Formula; Case; Theory; Net spin on all the C atoms [electrons]; Net spin on all the Rh atoms [electrons]; Net spin on all the Si atoms [electrons]
4H-silicon carbide; Rh incorporated on the Si sublattice (Rh_Si), 4H polytype, charge 0, spin 1/2, on the hexagonal site of Si, about Cs symmetry; r2SCAN on HSE06 geometries; 0.44; 0.40; 0.16